Au3VTe4 (P-43m), compare: mixture; BEEF-vdW against the same mixture; energy in BEEF-vdW above the mixture of its competing phases 28 meV per atom
LaRhBi (Pnma), compare: mixture; BEEF-vdW against the same mixture; energy in BEEF-vdW above the mixture of its competing phases 16 meV per atom